Calculated properties

1. Li3NbO4 (space group C2/m, No. 12): DFT (PBEsol) lattice parameter along the a axis 9.773 Å, length of lattice vector b 3.033 Å, lattice parameter c 5.086 Å, crystal density 4.007 g/cm3, mean nearest-neighbour distance 1.985 Å, mean separation ⟨d⟩ between niobium and its 6 closest neighbors 1.993 Å
2. Sn2Ge3Se2Te3 (space group R3m, No. 160), (11-20) slab, 8.3 Å thick film: HISS calculated minimum direct band gap 1.417 eV
3. KLi2Sb (space group Pmmn, No. 59): DFT-LDA aggregate shear-wave velocity V_S 2.196 km s⁻¹, Debye characteristic temperature from elastic data 246.6 K
4. Sc2NiAl8 (space group P4/mmm, No. 123), substitutional lutetium on the scandium site, 1/8 substitution: DFT (r2SCAN) DOS within ~0.4 eV of E_F 0.301 states/eV per atom
5. RbLi2YCl6 (space group R-3, No. 148), (11-20) slab, 13.0 Å thick film: rev-vdW-DF2 ionization potential 7.4 eV
6. Cd2OTe (space group I-42d, No. 122), (110) slab, 4.1 Å thick film: hybrid DFT (HSE06) ionization potential 6.3 eV
7. LaYOs4 (space group F-43m, No. 216), substitutional strontium on the yttrium site, 1/4 substitution: DFT (r2SCAN) energy of substitution 1.8 eV
8. Zr4CuSe4S4 (space group F-43m, No. 216), (001) slab, 15.6 Å thick film: DFT (PBEsol) DOS within ~0.2 eV of E_F 0.223 states/eV per atom